- NbPtGa (P-62m): optPBE-vdW electronic DOS in a window of about ±0.2 eV centered on the Fermi energy 0.693 states/eV per atom